Calculations on B1 yttrium(III) phosphide with DFT (r2SCAN) yield a shortest Y–P bond length of 2.84 Å.